Calculated properties

[HSE06] BaCaMg (I4mm), Zn substituting for Mg, 1 in 9: substitution energy = -0.16 eV
[r2SCAN] Au7Ag5 (C2/m), point defect Zn_Ag (next to 5 Ag and 7 Au), 1 in 15: substitution energy = -0.12 eV
[PET-OMAD-S (machine-learned potential)] MgHf2C (R3m), Si substituting for C, 1 in 7: substitution energy = 2.51 eV
[BLYP] K2CaSnO4 (P2/m), point defect S_O (next to 1 Ca and 2 Sn), 1 in 16 (remark: doubtful: it includes the strain energy of another functional's geometry): substitution energy = 2.48 eV